| compound | system | method | net magnetic moment μ [μB/atom] |
|---|---|---|---|
| MnPdTe4 | (010)-oriented film, ~8 Å slab cut parallel to {11-20} of the hexagonal parent structure, with Ni occupying the outermost Mn sites | HSE06 | 0.3 |